1. the gas-phase dissociative electron attachment e⁻ + InMe2(vinyl) → InMe(vinyl)⁻ + CH3: ωB97M-V//ωB97X-D3(BJ) (remark: not checked against measurements) thermochemical onset at 0 K 1.36 eV
2. gas-phase dissociative electron attachment e⁻ + PH2(NHtBu) → PH2 + NHtBu⁻: r2SCAN-D4//ωB97X-D3(BJ) (remark: not checked against measurements) thermochemical onset at 0 K 2.13 eV
3. gas-phase GeH3⁺ formation via e⁻ + B(GeH3)Cl2 → BCl2 + GeH3⁺ + 2e⁻: ωB97M-V//ωB97X-D3(BJ) (remark: not checked against measurements) thermochemical onset at 0 K 11.39 eV
4. gas-phase dissociative ionization e⁻ + WF5(OSiMe3) → WF4(OSiMe3)⁺ + F + 2 e⁻: ωB97M-V//ωB97X-D3(BJ) (remark: not checked against measurements) thermochemical onset at 0 K 12.34 eV
5. the gas-phase dissociative ionization e⁻ + SiMe2Ph → SiMe2 + Ph⁺ + 2 e⁻: ωB97M-V//ωB97X-D3(BJ) (remark: not checked against measurements) thermochemical onset at 0 K 11.16 eV
6. gas-phase ion-pair formation e⁻ + GaH2(SiMe3) → GaH(SiMe3)⁺ + H⁻ + e⁻: PBE0-D3(BJ)//ωB97X-D3(BJ) (remark: not checked against measurements) thermochemical onset at 0 K 8.43 eV
7. gas-phase ion-pair dissociation e⁻ + SiHFBrI → SiFBrI⁺ + H⁻ + e⁻: CCSD(T)//ωB97X-D3(BJ) (remark: not checked against measurements) thermochemical onset at 0 K 10.80 eV
8. the gas-phase dissociative electron attachment e⁻ + Hf(MeCp)2(OMe) → Hf(MeCp)2 + OCH3⁻: B2GP-PLYP-D3(BJ)//ωB97X-D3(BJ) (remark: not checked against measurements; a ground state's spin is unsure) thermochemical onset at 0 K 3.70 eV
9. gas-phase dissociative ionization e⁻ + iPrCpH → C8H11 (SMILES C[C](C)C1=CC=CC1) + H⁺ + 2 e⁻, parent molecule: 1-isopropylcyclopentadiene: ωB97M-V//ωB97X-D3(BJ) thermochemical onset at 0 K 16.70 eV
10. the gas-phase dissociative ionization e⁻ + TiF(NH2) → TiF⁺ + NH2 + 2 e⁻: r2SCAN-D4//ωB97X-D3(BJ) (remark: not checked against measurements) thermochemical onset at 0 K 11.08 eV
11. gas-phase ion-pair formation e⁻ + Ru(allyl)I(CO) → Ru(allyl)(CO)⁺ + I⁻ + e⁻: r2SCAN-D4//ωB97X-D3(BJ) (remark: not checked against measurements) thermochemical onset at 0 K 7.06 eV
12. gas-phase dissociative ionization e⁻ + Rh(CNMe) → Rh⁺ + CNMe + 2 e⁻, CNMe: methyl isocyanide: r2SCAN-D4//ωB97X-D3(BJ) (remark: not checked against measurements; an atom's spin-orbit lowering may be too small) thermochemical onset at 0 K 10.04 eV
13. gas-phase ion-pair dissociation e⁻ + SiHCl2 → SiCl2⁺ + H⁻ + e⁻: B2GP-PLYP-D3(BJ)//ωB97X-D3(BJ) (remark: not checked against measurements) thermochemical onset at 0 K 10.98 eV
14. the gas-phase dissociative electron attachment e⁻ + ZnEt2 → ZnEt + C2H5⁻: r2SCAN-D4//ωB97X-D3(BJ) (remark: not checked against measurements) thermochemical onset at 0 K 2.99 eV
15. the gas-phase dissociative ionization e⁻ + SnCl2(NMe3) → SnCl(NMe3)⁺ + Cl + 2 e⁻: B2GP-PLYP-D3(BJ)//ωB97X-D3(BJ) (remark: not checked against measurements) thermochemical onset at 0 K 10.00 eV
16. ionizing electron–CoF2(OH) collision in the gas phase that yields the CoF2 cation, a neutral OH fragment and 2 free electrons: r2SCAN-D4//ωB97X-D3(BJ) (remark: not checked against measurements) thermochemical onset at 0 K 13.24 eV
17. gas-phase dissociative electron attachment e⁻ + In(MeCp)Me → InMe⁻ + MeCp: PBE0-D3(BJ)//ωB97X-D3(BJ) (remark: not checked against measurements) thermochemical onset at 0 K 0.90 eV
18. gas-phase dissociative electron attachment e⁻ + CF3COMe → CF3CO + CH3⁻, parent molecule: 1,1,1-trifluoroacetone: B2GP-PLYP-D3(BJ)//ωB97X-D3(BJ) (remark: not checked against measurements) thermochemical onset at 0 K 3.75 eV
19. gas-phase dissociative electron attachment e⁻ + SnMe(OMe) → SnMe + OCH3⁻: r2SCAN-D4//ωB97X-D3(BJ) (remark: not checked against measurements) thermochemical onset at 0 K 1.84 eV
20. gas-phase dissociative electron attachment e⁻ + TiEtCl3 → TiCl3 + C2H5⁻: CCSD(T)//ωB97X-D3(BJ) (remark: not checked against measurements; some of this molecule's thresholds have a large triples correction) thermochemical onset at 0 K 2.53 eV
21. gas-phase electron-impact dissociative ionization CrH + e⁻ → Cr⁺ + H + 2e⁻: ωB97M-V//ωB97X-D3(BJ) (remark: not checked against measurements) thermochemical onset at 0 K 9.02 eV
22. gas-phase dissociative ionization e⁻ + TaCl5(PMe3) → TaCl5 + PMe3⁺ + 2 e⁻: ωB97M-V//ωB97X-D3(BJ) (remark: not checked against measurements) thermochemical onset at 0 K 9.21 eV
23. the gas-phase dissociative ionization e⁻ + BCl2(OiPr) → BCl(OiPr) + Cl⁺ + 2 e⁻: PBE0-D3(BJ)//ωB97X-D3(BJ) (remark: not checked against measurements) thermochemical onset at 0 K 18.04 eV
24. gas-phase ion-pair dissociation e⁻ + GeFI3 → GeI3⁺ + F⁻ + e⁻: ωB97M-V//ωB97X-D3(BJ) (remark: not checked against measurements) thermochemical onset at 0 K 9.09 eV
25. gas-phase dissociative ionization e⁻ + GaHMe2 → GaHMe⁺ + CH3 + 2 e⁻: ωB97M-V//ωB97X-D3(BJ) (remark: not checked against measurements) thermochemical onset at 0 K 9.62 eV
26. gas-phase dissociative electron attachment e⁻ + SiMe3(NEt2) → SiMe3⁻ + NEt2: B2GP-PLYP-D3(BJ)//ωB97X-D3(BJ) (remark: not checked against measurements) thermochemical onset at 0 K 3.25 eV
27. the gas-phase dissociative ionization e⁻ + ZnHEt → ZnEt + H⁺ + 2 e⁻: CCSD(T)//ωB97X-D3(BJ) (remark: not checked against measurements) thermochemical onset at 0 K 16.94 eV
28. gas-phase ion-pair dissociation e⁻ + SnCl3(OSiH3) → SnCl2(OSiH3)⁺ + Cl⁻ + e⁻: B2GP-PLYP-D3(BJ)//ωB97X-D3(BJ) (remark: not checked against measurements) thermochemical onset at 0 K 8.44 eV
29. Br⁻ formation from gas-phase InBr by electron attachment with loss of atomic In: ωB97M-V//ωB97X-D3(BJ) (remark: not checked against measurements) thermochemical onset at 0 K 0.54 eV
30. loss of Cl⁻ from RuHCl2 on gas-phase electron attachment to leave neutral RuHCl: ωB97M-V//ωB97X-D3(BJ) (remark: not checked against measurements; a ground state's spin is unsure) thermochemical onset at 0 K 0.22 eV
31. gas-phase dissociative attachment (e + SnH2(OH)2 → OH⁻ + SnH2(OH)): B2GP-PLYP-D3(BJ)//ωB97X-D3(BJ) (remark: not checked against measurements) thermochemical onset at 0 K 2.21 eV
32. gas-phase dissociative ionization e⁻ + InMe2(NH2) → InMe(NH2)⁺ + CH3 + 2 e⁻: r2SCAN-D4//ωB97X-D3(BJ) (remark: not checked against measurements) thermochemical onset at 0 K 8.75 eV